Calculated properties

Within PBEsol, the (010) surface plane of Pd2Mg5Sr [Immm] (4.1 Å film) (remark: doubtful) is found to have a DOS within ~0.2 eV of EF of 0.502 states/eV per atom.
Within PBEsol, PdMnS2 [R-3m] is found to have a DOS within ~0.2 eV of EF of 0.569 states/eV per atom, a ⟨vF⟩ of 3.051 10⁵ m/s, a spin polarization around the Fermi energy of 35.97 % and a maximum atom-resolved spin moment of 1.940 Bohr magnetons.
Within LDA, the (010) surface plane of Co2Sc3Si4 [C2/m] (3.9 Å film) is found to have a work function Φ of 3.21 eV.
A vanadium atom occupying a tantalum lattice site in Rh3Nb2Ta [P4/mmm] (1 in 4) was studied in r2SCAN+rVV10, where its DOS within ~0.4 eV of EF equals 0.796 states/eV per atom.
Within AM05, a gallium atom occupying a silicon lattice site (Ga_Si) in AlPdCaSi2 [I-4m2] (1 in 18) (remark: doubtful: it includes the strain energy of another functional's geometry) is found to have a substitutional energy of 0.08 eV.
The (11-20) surface plane of ScLaSe2 [R-3m] (15.9 Å film) was studied in PET-MAD-S 1.6 (machine-learned potential), where its surface energy σ equals 0.98 J/m^2.
A bromine atom occupying a lithium lattice site (Br_Li) in FeLa2LiO6 [R-3] (1 in 4) was studied in AM05 (remark: not the ground state; doubtful: the moment doesn't fit the electron count, so bands are partly filled on this k-mesh), where its net magnetic moment of the simulation cell (spin only) equals 13.48 Bohr magnetons and its maximum atom-resolved spin moment equals 2.887 Bohr magnetons.
Within HSE12s, GaTaO4 [C2/m] is found to have a calculated direct gap Eg,dir of 5.814 eV.
Within HSE06, an oxygen atom occupying a chlorine lattice site (O_Cl) (4-fold site) in CdKCl3 [Imma] (1 in 18) is found to have an a of 7.218 Å, a b-axis length of 10.26 Å, a c lattice constant of 7.219 Å, an avg. dopant–NN distance (2 neighbors) of 2.261 Å and a change in average atomic volume of -2.477 %.
Within r²SCAN, ZnHgSSe [Cm] is found to have an a of 7.034 Å, a b-axis length of 4.061 Å and a c lattice constant of 20.51 Å.
Pb3SnRu2 [Fmm2] was studied in SevenNet-l3i5 (machine-learned potential), where its shear sound speed (polycrystalline) equals 1.260 km s⁻¹ and its Debye temperature from elastic constants equals 151.3 K.
Within HSE06, the neutral boron interstitial (B_i) in Cu3Pt2 [C2/m] (30-atom cell) is found to have a DOS within ~0.4 eV of EF of 0.319 states/eV per atom.
The (110) surface plane of PdNb [P4/mmm] (11.8 Å film) was studied in HSE06, where its work function Φ equals 4.14 eV.
The (110) surface plane of Heusler InPd2Sc (6.9 Å film) was studied in HSE06, where its calculated band gap equals 0.00 eV.
Within r²SCAN, LuInO3 [Cmcm] is found to have an average volume per atom of 12.1 Å^3/atom.
Within r²SCAN, CoFe14Si [Cmmm] is found to have a DOS within ~0.4 eV of EF of 0.554 states/eV per atom, a spin polarization around the Fermi energy of -39.40 % and a maximum atom-resolved spin moment of 2.786 Bohr magnetons.